| Crystal | Symmetry | Method | Result |
|---|---|---|---|
| NaPb | I4<sub>1</sub>/acd, #142 | r²SCAN shifted to the HSE06 gap | ordinary refractive index at 589 nm 2.45; index of refraction for c-polarized light (589 nm) 2.12 |
| LaNiRhSb<sub>2</sub> | P4/nmm, #129 | HSE | magnitude of the largest Rh magnetic moment within atomic spheres 0.49 μ_B |
| Sc<sub>3</sub>Ta<sub>2</sub>NbC<sub>6</sub> | C2/m, #12 | r²SCAN | intensity reflection coefficient at 450 nm 41 %; intensity reflection coefficient at 550 nm 45 %; intensity reflection coefficient at 633 nm 46 %; intensity reflection coefficient at 650 nm 47 % |
| PbInBr2F | Pmmn | r²SCAN+rVV10 | hole density-of-states effective mass 1.3 m_0; effective density of states in the valence band at room temperature 3.8e+19 per cm³; VB1–VB2 splitting 0.00 eV |
| LaPd<sub>15</sub>Bi<sub>4</sub> | P4/mmm, #123 | r²SCAN | σ<sub>abs</sub>/V for a small spherical nanoparticle in water at λ = 400–700 nm 14 μm²/μm³; σ<sub>abs</sub>/V for a small spherical nanoparticle in water at λ = 700–1350 nm 4.3 μm²/μm³ |
| Ag<sub>12</sub>Te<sub>6</sub>Se | R-3, #148 | r²SCAN | 4p orbital population per Se atom (occupied states) 4.9; E<sub>F</sub>-referenced center of mass of the occupied Se 4p partial DOS -2.73 eV |
| Na<sub>2</sub>Tl<sub>2</sub>B<sub>10</sub>O<sub>17</sub> | C2/c, #15 | r²SCAN | mean atoms-in-molecules (AIM) basin volume for Na 8.5 Å³; mean atoms-in-molecules (AIM) basin volume for Tl 33.5 Å³; mean atoms-in-molecules (AIM) basin volume for B 1.4 Å³; mean atoms-in-molecules (AIM) basin volume for O 15.4 Å³ |
| InAsSe<sub>3</sub> | Cmc2<sub>1</sub>, #36 | HSE | theoretical lowest direct bandgap 1.77 eV; theoretical band-gap energy (incl. SOC) 1.12 eV |
| La<sub>4</sub>Cu<sub>3</sub>Ag | Pmm2, #25 | r²SCAN | modulus of elasticity in shear 10.3 GPa; Young's modulus of elasticity 28.9 GPa; Poisson ratio 0.40; density 6.83 g/cc; bulk modulus B 48.7 GPa; universal anisotropic index 1.3 |
| lead manganite | P2/c, #13 | r²SCAN+U+rVV10 | electronic density of states N(E<sub>F</sub>) with SO coupling 0.09 per eV per atom |
| C<sub>7</sub>H<sub>5</sub>NSSe | P2<sub>1</sub>/c, #14 | r²SCAN+rVV10 | theoretical lowest direct bandgap 2.66 eV |
| Cu<sub>2</sub>ZrSe<sub>2</sub>S | C2/m, #12 | r²SCAN | 3d orbital population per Cu atom (occupied states) 9.7; occupied Cu 3d band centre relative to the VBM -2.45 eV; 4d orbital population per Zr atom (occupied states) 2.8; 4p orbital population per Se atom (occupied states) 4.6; occupied Se 4p band centre relative to the VBM -3.15 eV; 3p orbital population per S atom (occupied states) 4.8 |